Computed values

Within MS2, AlFe3SiGe (space group #129) is found to have a theoretical electronic band gap of 0.0 eV.
Within HSE, In2YbO4 (space group #12) (shear strain of +4.5% between the [0001] and [1-100] directions) (remark: 4f levels left out) is found to have a theoretical electronic band gap of 1.9 eV.